Relaxed structures from a DFT study of interstitial O near the interface of amorphous HfO2 on amorphous InGa3Zn2O8

They can include metastable forms and reference structures, such as a clean host or a free molecule. Learned potentials proposed many of the starting structures, and made any amorphous part.

A periodic cell (Ga30Hf40In10O161Zn20, charge +1, net moment 1 μB), relaxed in r2SCAN:
261
Lattice="11 0 0 0 11 0 0 0 25.96" pbc="T T T"
O 6.198 8.47 0.043
Ga 0.884 4.843 0.172
O 0.671 1.331 0.394
Ga 1.804 9.395 0.533
O 4.182 10.949 0.636
Zn 4.504 1.878 0.694
O 4.473 5.819 0.792
O 0.43 8.16 0.849
O 10.276 5.84 0.923
O 3.394 8.452 0.926
In 9.769 2.404 1.077
O 7.828 9.82 1.313
O 6.285 2.218 1.704
O 1.796 5.527 1.683
O 7.219 5.922 1.667
Zn 7.495 0.638 1.759
Zn 7.11 7.974 1.77
In 9.908 9.716 1.81
O 1.102 10.389 1.965
Ga 1.432 1.303 2.145
Ga 4.507 9.757 2.07
O 3.201 2.048 2.17
Zn 5.629 4.985 2.185
Ga 0.433 6.784 2.255
O 0.609 3.024 2.404
O 9.104 7.711 2.397
O 9.409 0.807 2.478
O 8.891 3.71 2.502
Ga 8.904 5.602 2.533
In 3.37 6.83 2.511
O 6.264 3.098 2.695
Zn 2.628 3.862 2.707
O 5.217 8.058 2.87
O 5.807 0.03 2.964
O 1.627 7.857 3.175
O 4.161 4.961 3.433
O 3.378 10.136 3.492
O 10.583 5.762 3.571
Zn 4.062 0.978 3.699
Ga 1.531 9.659 3.758
Ga 0.181 4.058 3.9
O 10.353 9.602 3.989
O 1.212 0.779 4.088
Zn 8.101 2.929 4.064
O 8.145 6.018 4.294
In 10.138 0.687 4.535
In 9.075 7.915 4.519
Ga 6.764 10.654 4.476
O 1.884 4.208 4.615
Ga 5.451 7.912 4.722
O 7.122 8.884 4.68
O 3.402 6.914 4.914
O 8.072 0.961 4.957
O 10.108 2.994 5.003
O 6.729 3.539 5.232
Ga 3.411 5.074 5.22
O 3.736 1.97 5.251
Ga 7.195 5.23 5.617
O 1.642 9.358 5.621
O 5.855 6.451 5.726
O 5.898 0.245 5.977
In 1.954 1.269 6.035
Zn 5.097 2.909 6.179
Ga 2.759 8.053 6.174
O 4.583 8.713 6.343
O 9.75 7.902 6.471
O 10.839 0.331 6.572
Zn 0.038 9.307 6.719
Ga 7.466 1.104 6.804
Ga 10.418 3.406 6.805
O 4.079 4.519 6.852
Ga 4.76 10.399 7.124
O 1.048 2.68 7.282
O 7.933 5.22 7.327
O 10.533 5.155 7.279
O 3.053 0.037 7.411
Zn 5.649 7.257 7.435
O 6.303 2.302 7.605
O 9.083 2.31 7.574
Ga 9.114 6.639 7.656
O 2.014 7.456 7.738
O 8.335 10.743 7.784
Ga 9.943 0.615 8.228
O 7.406 7.666 8.223
Zn 0.916 5.884 8.293
O 5.796 10.412 8.619
In 7.678 3.603 8.694
O 0.388 9.835 8.674
Ga 4.191 4.663 8.796
O 4.537 6.66 8.888
Ga 7.45 9.425 8.871
Ga 2.203 10.347 8.909
Zn 1.744 2.673 9.01
O 3.746 2.865 9.143
Zn 5.453 1.537 9.202
O 10.208 6.906 9.225
Ga 2.847 7.396 9.469
O 5.992 4.62 9.593
O 2.363 5.468 9.599
O 3.468 9.184 9.571
O 1.927 0.792 9.96
Ga 10.72 8.704 10.037
O 9.911 1.012 10.051
O 7.174 2.043 10.1
O 8.943 9.335 10.14
In 6.314 6.638 10.2
O 8.86 4.161 10.448
O 6.42 8.83 10.489
O 1.343 7.849 10.611
Ga 9.551 5.872 10.691
Ga 4.864 9.888 10.689
O 4.819 0.709 10.791
O 1.123 3.152 10.754
Ga 8.306 0.924 11.023
Zn 0.494 0.454 11.161
In 3.291 2.006 11.205
O 8.141 6.861 11.183
Ga 1.839 4.811 11.42
Zn 7.218 3.464 11.561
O 3.54 4.032 11.679
O 10.973 5.33 11.692
Ga 7.946 8.801 11.698
O 5.059 6.693 11.867
O 0.082 9.611 11.86
In 10.264 3.144 12.021
O 7.685 10.674 12.217
O 4.509 9.371 12.398
O 8.341 2.098 12.51
Ga 4.726 5.068 12.527
Ga 1.135 8.046 12.504
O 10.962 1.294 12.829
O 2.106 6.327 12.822
O 2.784 0.934 12.914
O 6.238 4.143 12.975
Zn 5.684 8.058 13.196
O 1.28 3.723 13.327
O 10.582 7.412 13.405
O 7.587 8.236 13.39
Zn 10.353 10.406 13.469
Zn 3.447 10.227 13.634
O 9.701 4.198 13.811
Hf 0.242 5.523 13.873
Hf 7.405 0.806 14.087
Hf 1.552 1.942 14.102
O 2.101 8.623 14.064
O 4.291 5.239 14.373
Zn 8.916 7.445 14.539
O 5.718 2.026 14.697
Hf 3.173 6.922 14.707
O 8.909 10.67 14.739
Hf 5.738 4.018 15.037
O 4.911 7.941 14.971
O 0.521 10.797 15.046
O 8.457 2.135 15.338
O 6.11 10.614 15.261
O 1.656 5.667 15.365
O 3.024 2.441 15.493
O 3.288 10.58 15.528
O 7.329 5.063 15.592
O 10.068 5.952 15.616
O 0.39 2.196 15.76
Hf 9.131 4.083 15.809
Hf 9.932 0.847 16.102
Hf 4.595 0.984 16.104
Hf 1.555 9.462 16.145
O 7.941 7.862 16.164
Hf 6.164 8.862 16.411
O 2.689 7.671 16.596
O 10.985 8.111 16.698
O 5.403 3.954 17.022
Hf 1.825 2.991 17.148
O 10.956 4.121 17.059
Hf 0.682 6.21 17.075
O 5.471 7.193 17.548
O 10.12 10.383 17.497
O 5.953 1.212 17.599
O 8.436 4.275 17.725
Hf 9.132 8.493 17.734
Hf 6.851 5.64 17.785
O 9.514 1.835 17.881
O 3.495 1.87 17.884
O 4.937 9.724 17.906
O 7.492 9.704 17.881
O 2.141 10.089 17.893
O 2.186 4.824 18.011
Hf 3.681 8.087 18.415
O 1.043 1.783 18.567
O 8.235 6.849 18.688
Hf 5.282 2.846 18.779
Hf 10.05 3.649 18.896
O 10.749 5.764 18.906
O 1.65 7.51 18.977
Hf 10.066 0.419 19.246
Hf 6.403 10.933 19.19
Hf 2.672 0.494 19.305
O 6.073 4.78 19.41
O 10.13 8.433 19.539
O 3.839 6.47 19.666
O 6.916 2.102 19.789
Hf 1.78 5.618 19.91
O 4.631 0.928 19.985
O 3.258 9.419 20.077
O 8.351 10.804 20.105
O 0.77 10.79 20.181
O 0.729 3.898 20.323
O 8.86 4.528 20.282
O 4.187 3.433 20.409
Hf 9.46 6.501 20.441
O 9.849 2.082 20.459
Hf 0.963 8.769 20.492
O 6.13 9.723 20.897
O 2.371 1.587 21.136
Hf 4.753 5.317 21.136
Hf 7.62 3.243 21.276
O 0.404 6.784 21.266
O 8.051 7.673 21.33
Hf 0.565 2.277 21.507
O 2.668 5.584 21.731
Hf 4.37 9.017 21.831
Hf 8.082 9.629 21.784
O 10.247 9.46 21.914
Hf 4.23 1.986 21.956
O 6.638 4.886 21.986
O 5.296 7.158 22.01
O 2.282 8.429 22.124
O 6.238 2.117 22.507
O 9.133 5.712 22.518
O 4.237 10.938 22.498
O 8.713 2.773 22.929
O 4.229 3.945 22.866
Hf 7.225 6.671 22.942
Hf 1.633 6.756 23.048
O 0.5 3.459 23.116
O 0.418 0.933 23.224
O 7.14 8.719 23.471
O 8.632 10.771 23.453
Hf 10.652 10.141 23.709
Hf 9.691 4.323 23.837
O 0.342 8.193 23.942
O 3.189 1.69 24.043
O 4.241 8.88 23.987
Hf 7.134 2.162 24.389
O 3.089 6.342 24.408
O 0.314 5.775 24.498
O 5.774 5.959 24.498
Hf 3.914 10.808 24.51
O 6.059 0.305 24.728
Hf 1.285 2.151 24.654
Hf 4.136 4.491 24.715
O 8.415 6.686 24.765
O 1.889 10.29 24.911
O 8.051 3.912 25.043
Hf 7.502 9.925 25.111
Hf 10.188 7.346 25.349
O 5.423 3.03 25.352
Hf 4.603 7.454 25.376
O 9.596 9.408 25.427
O 10.695 3.481 25.522
O 2.353 3.804 25.481
Zn 7.228 5.458 25.777
O 8.258 1.236 25.872

A periodic cell (Ga30Hf40In10O161Zn20, charge +1, net moment 1 μB), relaxed in r2SCAN:
261
Lattice="11 0 0 0 11 0 0 0 25.96" pbc="T T T"
Ga 0.878 4.851 0.15
O 0.718 1.339 0.371
Ga 1.791 9.388 0.536
O 4.287 0.006 0.666
O 4.511 5.767 0.734
O 10.272 5.88 0.929
O 0.451 8.132 0.858
O 3.42 8.472 0.901
Zn 4.743 1.9 0.955
In 9.832 2.267 0.957
O 7.705 9.95 1.303
Zn 7.314 0.831 1.673
O 1.832 5.498 1.653
O 7.189 5.893 1.662
Zn 7.028 8.013 1.758
In 9.805 9.782 1.804
O 1.055 10.391 1.947
Zn 5.717 4.625 2.012
O 6.21 2.643 2.07
Ga 4.485 9.792 2.081
Ga 1.413 1.313 2.169
O 3.162 2.054 2.212
O 8.834 3.844 2.225
Ga 0.525 6.764 2.252
O 9.34 0.848 2.433
O 0.5 3.008 2.414
In 3.469 6.793 2.437
O 8.98 7.801 2.376
Ga 8.901 5.836 2.498
Zn 2.702 3.885 2.68
O 5.23 8.114 2.854
O 5.784 0.119 3.024
O 1.7 7.85 3.152
O 4.302 4.953 3.359
O 8.586 3.419 3.466
O 10.581 5.75 3.524
O 3.348 10.155 3.489
Ga 1.492 9.664 3.732
Zn 3.975 0.992 3.766
Zn 6.88 2.422 3.837
Ga 0.281 4.087 3.946
O 10.264 9.654 3.97
O 1.161 0.731 4.074
O 8.142 6.085 4.269
In 10.046 0.822 4.48
O 2.003 4.345 4.522
In 9.018 7.994 4.543
Ga 6.684 10.578 4.519
Ga 5.387 7.836 4.724
O 3.484 6.95 4.85
O 7.049 8.836 4.751
O 7.948 0.944 4.951
O 10.404 2.93 5.077
O 6.362 3.57 5.193
Ga 3.585 5.1 5.166
O 3.616 1.937 5.335
Ga 7.2 5.141 5.493
O 1.607 9.314 5.591
O 5.842 6.363 5.705
O 5.819 0.21 6.009
In 1.838 1.167 6.062
Ga 2.752 8.031 6.149
Zn 4.896 2.874 6.372
O 4.569 8.658 6.386
O 10.764 0.291 6.529
O 9.744 7.875 6.469
Zn 0.013 9.296 6.706
Ga 7.408 1.056 6.816
Ga 10.437 3.373 6.857
O 3.985 4.561 6.896
O 7.949 5.146 7.211
Ga 4.719 10.337 7.173
O 10.547 5.126 7.306
O 1.01 2.567 7.383
Zn 5.668 7.168 7.418
O 3.007 10.971 7.424
O 6.283 2.287 7.608
O 9.053 2.285 7.554
Ga 9.116 6.577 7.62
O 2.029 7.43 7.724
O 8.307 10.712 7.781
Ga 9.918 0.608 8.207
O 7.409 7.605 8.229
Zn 0.931 5.874 8.303
O 5.789 10.391 8.646
In 7.673 3.598 8.666
O 0.38 9.823 8.665
Ga 4.176 4.675 8.836
O 4.55 6.654 8.907
Ga 7.447 9.38 8.87
Ga 2.187 10.315 8.944
Zn 1.785 2.639 9.053
O 3.777 2.852 9.147
Zn 5.466 1.518 9.229
O 10.203 6.889 9.207
Ga 2.857 7.385 9.465
O 6.008 4.616 9.586
O 2.375 5.458 9.618
O 3.474 9.167 9.588
O 1.958 0.759 10.007
O 9.909 0.996 10.033
Ga 10.712 8.683 10.021
O 7.186 2.041 10.088
O 8.942 9.315 10.132
In 6.33 6.626 10.212
O 8.865 4.157 10.421
O 6.431 8.809 10.496
O 1.338 7.841 10.598
Ga 9.56 5.863 10.679
Ga 4.877 9.874 10.695
O 4.848 0.697 10.826
O 1.141 3.134 10.78
Ga 8.311 0.92 11.015
Zn 0.48 0.445 11.155
In 3.315 1.986 11.238
O 8.157 6.849 11.199
Ga 1.85 4.793 11.443
Zn 7.227 3.469 11.543
O 3.562 4.022 11.673
O 10.976 5.316 11.69
Ga 7.961 8.793 11.703
O 5.071 6.684 11.876
O 0.077 9.601 11.857
In 10.266 3.143 12.018
O 7.697 10.669 12.211
O 4.519 9.357 12.403
O 8.347 2.099 12.498
Ga 4.739 5.06 12.534
Ga 1.137 8.042 12.496
O 10.964 1.29 12.823
O 2.113 6.323 12.818
O 2.801 0.927 12.945
O 6.257 4.139 12.97
Zn 5.697 8.049 13.202
O 1.296 3.725 13.329
O 10.589 7.406 13.401
O 7.598 8.236 13.397
Zn 10.362 10.4 13.469
Zn 3.46 10.214 13.642
O 9.712 4.192 13.812
Hf 0.249 5.522 13.872
Hf 7.406 0.805 14.08
Hf 1.544 1.936 14.103
O 2.104 8.619 14.06
O 4.304 5.236 14.377
Zn 8.921 7.431 14.543
O 5.716 2.028 14.692
Hf 3.181 6.922 14.706
O 8.916 10.674 14.732
Hf 5.761 4.02 15.035
O 4.919 7.939 14.975
O 0.538 10.815 15.044
O 8.449 2.137 15.331
O 6.117 10.616 15.255
O 1.665 5.668 15.364
O 3.013 2.428 15.497
O 3.302 10.566 15.536
O 7.35 5.066 15.588
O 10.077 5.952 15.614
O 0.37 2.222 15.75
Hf 9.149 4.076 15.812
Hf 9.932 0.854 16.095
Hf 4.596 0.988 16.101
Hf 1.562 9.469 16.146
O 7.946 7.864 16.166
Hf 6.17 8.868 16.413
O 2.695 7.675 16.596
O 10.991 8.116 16.692
O 5.414 3.964 17.018
Hf 1.827 3 17.144
O 10.968 4.134 17.063
Hf 0.694 6.22 17.075
O 10.132 10.391 17.487
O 5.953 1.222 17.591
O 5.481 7.199 17.551
O 8.448 4.284 17.724
Hf 9.14 8.502 17.73
Hf 6.863 5.646 17.784
O 9.518 1.846 17.869
O 3.499 1.882 17.884
O 4.945 9.73 17.908
O 7.502 9.716 17.874
O 2.144 10.094 17.894
O 2.197 4.831 18.009
Hf 3.691 8.092 18.417
O 1.044 1.788 18.558
O 8.248 6.858 18.685
Hf 5.284 2.857 18.775
Hf 10.061 3.66 18.895
O 10.762 5.776 18.906
O 1.662 7.52 18.977
Hf 10.078 0.43 19.234
Hf 6.413 10.948 19.185
Hf 2.682 0.504 19.301
O 6.091 4.782 19.409
O 10.143 8.449 19.533
O 3.846 6.471 19.662
O 6.922 2.11 19.776
Hf 1.793 5.628 19.908
O 4.639 0.941 19.98
O 3.265 9.432 20.079
O 8.364 10.818 20.097
O 0.777 10.806 20.181
O 0.741 3.906 20.317
O 8.877 4.544 20.281
O 9.857 2.093 20.445
O 4.191 3.452 20.407
Hf 9.473 6.519 20.437
Hf 0.977 8.784 20.491
O 6.14 9.746 20.892
O 2.38 1.6 21.122
Hf 4.759 5.332 21.146
Hf 7.62 3.266 21.255
O 0.415 6.801 21.265
O 8.059 7.695 21.313
Hf 0.572 2.282 21.492
O 2.674 5.597 21.734
Hf 4.381 9.05 21.839
Hf 8.093 9.643 21.775
O 10.265 9.47 21.913
Hf 4.23 2.007 21.957
O 6.652 4.912 21.973
O 5.298 7.184 22.002
O 2.292 8.447 22.129
O 6.241 2.144 22.492
O 9.144 5.743 22.509
O 4.253 10.965 22.509
O 8.718 2.794 22.905
O 4.256 3.968 22.874
Hf 7.23 6.698 22.933
Hf 1.642 6.775 23.047
O 0.516 3.466 23.102
O 0.436 0.939 23.216
O 7.136 8.747 23.445
O 8.663 10.766 23.46
Hf 10.658 10.16 23.705
Hf 9.696 4.34 23.809
O 3.206 1.721 24.001
O 0.358 8.225 23.961
O 4.258 8.922 23.997
Hf 7.104 2.22 24.373
O 3.096 6.353 24.398
O 0.31 5.794 24.495
O 5.785 5.972 24.458
Hf 3.947 10.858 24.536
Hf 1.325 2.172 24.624
O 6.081 0.33 24.695
Hf 4.153 4.49 24.742
O 8.422 6.739 24.752
O 1.939 10.322 24.942
O 8.049 3.966 25
Hf 7.496 9.945 25.105
Hf 4.612 7.463 25.339
O 5.437 3.023 25.395
Hf 10.195 7.374 25.356
O 10.693 3.494 25.502
O 2.348 3.825 25.456
O 9.603 9.447 25.479
O 8.227 1.281 25.849
Zn 7.235 5.518 25.759
O 6.243 8.429 25.95

A periodic cell (Ga30Hf40In10O161Zn20), relaxed in r2SCAN:
261
Lattice="11 0 0 0 11 0 0 0 25.96" pbc="T T T"
O 6.242 8.379 0.019
Ga 0.892 4.8 0.186
O 1.334 1.292 0.381
Ga 1.78 9.355 0.561
O 4.498 5.686 0.748
O 4.261 10.913 0.659
O 10.21 5.817 0.921
O 0.379 8.165 0.872
O 3.386 8.392 0.913
Zn 4.768 1.811 0.979
In 9.633 2.413 1.064
O 7.709 9.88 1.337
O 1.747 5.578 1.613
O 7.171 5.851 1.7
Zn 7.267 0.765 1.756
Zn 7.072 7.927 1.782
In 9.805 9.765 1.802
Zn 5.69 4.568 2.034
O 1.065 10.384 1.987
Ga 4.472 9.667 2.068
O 6.136 2.602 2.172
Ga 0.429 6.773 2.237
Ga 1.488 1.273 2.3
O 3.262 1.873 2.319
O 0.503 2.871 2.368
In 3.389 6.646 2.433
O 9.035 7.736 2.387
O 9.308 0.815 2.464
O 8.811 3.688 2.515
Ga 8.882 5.571 2.53
O 5.21 7.996 2.838
O 5.801 10.955 2.994
O 1.649 7.807 3.167
Zn 3.158 3.349 3.468
O 4.334 4.921 3.509
O 10.586 5.714 3.531
O 3.365 10.023 3.528
Zn 7.479 2.872 3.602
Zn 4.159 0.769 3.845
Ga 0.294 4.04 3.806
Ga 1.479 9.59 3.754
O 10.311 9.634 3.997
O 1.208 0.721 4.148
O 8.163 6.02 4.306
In 10.089 0.809 4.474
In 9.052 7.927 4.502
Ga 6.784 10.583 4.493
O 1.959 4.327 4.651
Ga 5.391 7.839 4.695
O 7.068 8.817 4.751
O 8.027 0.926 4.947
O 3.445 6.997 4.881
O 10.337 2.96 4.995
O 3.65 2.048 5.164
O 6.623 3.507 5.152
Ga 3.533 5.208 5.282
Ga 7.191 5.172 5.556
O 1.608 9.353 5.635
O 5.805 6.369 5.717
O 5.812 0.266 5.925
In 1.892 1.227 6.069
Zn 5.04 2.906 6.195
Ga 2.759 8.089 6.181
O 4.588 8.687 6.387
O 9.739 7.898 6.458
O 10.804 0.347 6.567
Ga 7.439 1.133 6.745
Zn 10.977 9.343 6.692
Ga 10.461 3.418 6.76
O 4.063 4.515 6.903
Ga 4.77 10.375 7.132
O 1.062 2.668 7.325
O 10.527 5.149 7.31
O 7.912 5.21 7.282
O 3.065 0.043 7.404
Zn 5.682 7.226 7.416
O 9.078 2.348 7.527
O 6.288 2.316 7.579
Ga 9.122 6.615 7.625
O 2.058 7.409 7.728
O 8.303 10.777 7.764
Ga 9.901 0.678 8.192
O 7.415 7.661 8.222
Zn 0.93 5.878 8.297
O 5.806 10.43 8.618
In 7.691 3.613 8.668
O 0.423 9.807 8.654
Ga 4.204 4.664 8.839
O 4.565 6.653 8.898
Ga 7.461 9.432 8.854
Ga 2.211 10.34 8.906
Zn 1.769 2.67 9.035
Zn 5.469 1.529 9.196
O 3.774 2.857 9.166
O 10.214 6.912 9.211
Ga 2.87 7.391 9.465
O 6.018 4.615 9.623
O 2.382 5.461 9.612
O 3.49 9.184 9.559
O 1.957 0.78 9.972
O 9.914 1.022 10.023
Ga 10.734 8.702 10.013
O 7.191 2.045 10.066
O 8.955 9.344 10.119
In 6.334 6.648 10.2
O 8.87 4.169 10.431
O 6.434 8.838 10.481
O 1.361 7.851 10.602
Ga 9.565 5.877 10.673
Ga 4.876 9.889 10.693
O 4.853 0.71 10.806
O 1.135 3.146 10.769
Ga 8.313 0.933 11.008
Zn 0.492 0.459 11.138
In 3.318 1.998 11.221
O 8.161 6.87 11.178
Ga 1.849 4.806 11.434
Zn 7.211 3.477 11.529
O 3.553 4.033 11.683
O 10.982 5.335 11.682
Ga 7.965 8.811 11.685
O 0.087 9.616 11.844
O 5.08 6.702 11.87
In 10.263 3.152 12.012
O 7.697 10.681 12.202
O 4.517 9.372 12.399
O 8.339 2.11 12.488
Ga 4.738 5.078 12.527
Ga 1.144 8.053 12.493
O 10.969 1.299 12.811
O 2.113 6.332 12.818
O 2.799 0.938 12.929
O 6.238 4.132 12.964
Zn 5.699 8.067 13.206
O 1.283 3.733 13.327
O 10.59 7.426 13.395
O 7.603 8.247 13.377
Zn 10.366 10.414 13.458
Zn 3.462 10.228 13.645
O 9.7 4.21 13.792
Hf 0.241 5.537 13.864
Hf 7.401 0.81 14.078
Hf 1.55 1.948 14.102
O 2.107 8.63 14.056
O 4.293 5.25 14.369
Zn 8.918 7.461 14.545
O 5.712 2.025 14.688
Hf 3.174 6.932 14.711
O 8.915 10.683 14.721
Hf 5.733 4.019 15.032
O 4.91 7.955 14.972
O 0.529 10.811 15.038
O 8.45 2.145 15.318
O 6.119 10.619 15.264
O 1.648 5.68 15.356
O 3.014 2.449 15.495
O 3.298 10.583 15.535
O 7.317 5.077 15.565
O 10.056 5.969 15.597
O 0.38 2.21 15.749
Hf 9.118 4.1 15.787
Hf 9.927 0.859 16.094
Hf 4.596 0.998 16.111
Hf 1.55 9.468 16.146
O 7.933 7.889 16.162
Hf 6.152 8.874 16.436
O 2.679 7.677 16.598
O 10.977 8.122 16.694
O 5.399 3.934 17.01
O 10.942 4.136 17.04
Hf 0.674 6.222 17.074
Hf 1.813 3.003 17.151
O 5.452 7.191 17.542
O 10.107 10.39 17.483
O 5.942 1.2 17.608
O 8.415 4.282 17.691
Hf 9.122 8.498 17.746
Hf 6.829 5.645 17.789
O 9.492 1.838 17.865
O 3.486 1.881 17.886
O 4.928 9.715 17.933
O 7.484 9.706 17.907
O 2.138 10.094 17.884
O 2.17 4.846 18.001
Hf 3.657 8.094 18.435
O 1.022 1.784 18.546
O 8.212 6.856 18.683
Hf 5.276 2.843 18.79
Hf 10.021 3.659 18.873
O 10.721 5.789 18.883
O 1.629 7.533 18.989
Hf 10.045 0.418 19.237
Hf 6.4 10.937 19.235
Hf 2.67 0.496 19.305
O 6.041 4.79 19.393
O 10.112 8.458 19.553
O 3.815 6.477 19.682
O 6.912 2.1 19.79
Hf 1.761 5.641 19.914
O 4.627 0.922 19.982
O 3.236 9.431 20.091
O 8.354 10.809 20.137
O 8.817 4.529 20.234
O 0.75 10.802 20.166
O 0.704 3.916 20.268
O 9.815 2.096 20.437
O 4.185 3.434 20.415
Hf 9.444 6.492 20.439
Hf 0.937 8.786 20.536
O 6.138 9.734 20.941
O 2.365 1.625 21.074
Hf 4.729 5.308 21.162
Hf 7.623 3.236 21.291
O 0.386 6.786 21.266
O 8.063 7.684 21.331
Hf 0.544 2.285 21.45
O 2.636 5.565 21.737
Hf 8.124 9.636 21.837
Hf 4.363 9.023 21.851
Hf 4.201 1.988 21.977
O 6.627 4.879 21.966
O 5.295 7.157 22.014
O 10.268 9.477 21.971
O 2.275 8.411 22.143
O 6.215 2.11 22.486
O 9.12 5.662 22.452
O 4.194 10.932 22.497
O 4.244 3.954 22.881
Hf 7.224 6.657 22.928
O 8.667 2.803 22.97
O 0.471 0.899 23.082
O 0.412 3.479 23.054
Hf 1.613 6.74 23.074
O 7.214 8.684 23.504
O 8.655 10.791 23.51
Hf 10.684 10.167 23.799
O 3.136 1.689 23.94
Hf 9.628 4.377 23.899
O 0.308 8.178 23.968
O 4.292 8.897 24.002
Hf 7.074 2.149 24.396
O 3.096 6.342 24.392
Hf 1.223 2.186 24.517
O 0.293 5.754 24.509
O 5.788 5.94 24.477
Hf 3.884 10.834 24.528
O 6.019 0.281 24.656
O 8.47 6.487 24.701
Hf 4.131 4.448 24.765
O 1.912 10.163 24.893
O 8.05 3.846 25.14
Hf 7.465 9.935 25.157
O 5.396 2.953 25.395
O 2.315 3.815 25.365
Hf 10.156 7.324 25.375
Hf 4.608 7.431 25.351
O 9.517 9.341 25.457
O 10.72 3.421 25.55
O 0 0.852 25.844
Zn 7.195 5.432 25.806
O 8.097 1.208 25.923
